First-principles data

Crystal, Case, Theory, Remark, Mean length of the stretching bonds [Å]
Si(110) covered with hydrogen except at the reacting site, "band of the Si-H stretch of SiH bonded to three Si (one mode per cell) at the reacting site before the step SiH3CH3(g) → SiH2CH3* + H* (at two bonded surface atoms (bare Si and bare Si)), cell area 1.3 nm²", PBEsol, -, 1.507
"hydroxylated α-cristobalite SiO2(101) (single silanols, 4.9 OH/nm²)", "band of the Si-O stretch of OH bonded to Hf and Si (mixed with the motion of the slab's own bonds; one mode per cell) at the reacting site after the step Hf-O-H* + HfCl4 → Hf-O-HfCl3* + HCl (earlier: HfCl4 binds at O-H and loses Cl as HCl, then H2O replaces the grafted group's Cl with OH, releasing HCl (three times)), cell area 1.6 nm²", PBEsol, the product may have lower forms, 1.693